compound	symmetry	case	theory	result
cubic RbCaRhF₆	F4̄3m	-	MN15-L	CBM effective mass 1.45 m₀
Nb3RuMo4	P4/mmm	-	PBEsol	bulk modulus 245 GPa
C40 molybdenum disilicide	-	-3% strain applied along the [0001] axis	PBEsol	strain energy per atom 15.24 meV atom⁻¹; uniaxial normal stress (compression negative) -12.57 GPa
monoclinic ZnHg₂S₃	Cc	-	r2SCAN	volume per atom 23.7 Å3/atom
monoclinic Ni₈As₂P	C2/m	+1.6% biaxial strain parallel to (001), zero out-of-plane strain	r2SCAN	average nearest-neighbour interatomic distance 2.289 angstrom; minimum first-shell coordination distance d_min of P 2.242 angstrom; maximum distance from P to its first-shell neighbors 2.307 angstrom
Zr2MoSi2	C2/m	-	HSE03	DOS within ~0.2 eV of EF 0.418 states/eV per atom
tetragonal MgHf₄N₅	I4/m	-	WC	DOS within ~0.2 eV of EF 0.204 states/eV per atom
hexagonal ZrIrAl	P6̄2m	-	PET-MAD-S 1.6 (machine-learned potential)	bulk modulus 160 GPa
BaTaO3	Pm-3m	-	PBEsol	computed electronic band gap 0.00 eV
ScBiS3	P-1	P-1 order with 75% unlike pairs	PBEsol	computed electronic band gap 1.42 eV
orthorhombic Ti₄PtNiAl₆	Imm2	-	EAM (force field)	bulk modulus 102 GPa
orthorhombic Ag₂Al	Cmcm	-	r2SCAN	formation energy per atom -0.05 eV atom⁻¹